Computed values

## monoclinic Mg3SnSSe3 (Cm, no. 8)
DFT (PBEsol) results
average Mg-site bond length (6 nearest neighbors): 2.730 Å

## LuMgF5 (C2/c)
r2SCAN meta-GGA results
average Mg-site bond length (6 nearest neighbors): 1.968 Å

## monoclinic PbMgSeTe (P2/m, no. 10)
r2SCAN meta-GGA results
average Mg-site bond length (6 nearest neighbors): 2.911 Å

## monoclinic Pb3Mg2Sn3S8 (Cm, no. 8)
DFT (PBEsol) results
average Mg-site bond length (6 nearest neighbors): 2.682 Å

## Pb2MgSTeSe (Cm)
DFT (PBEsol) results
average Mg-site bond length (6 nearest neighbors): 2.846 Å

## monoclinic MgHg4Se2Te3 (C2/m, no. 12)
DFT (PBEsol) results
average Mg-site bond length (6 nearest neighbors): 2.848 Å

## SrMg2F6 (C2/m)
r2SCAN meta-GGA results
average Mg-site bond length (6 nearest neighbors): 1.985 Å